crystal	theory	remark	ΔrH(298 K) [kJ mol⁻¹]
the gas-phase reaction Al(CH3CH(CH2)CH3)2I → Al(CH3CH(CH2)CH3)(CH3)I + CH3CHCH2	r2SCAN+rVV10//PBE0-D3(BJ)	not checked against measurements	83.1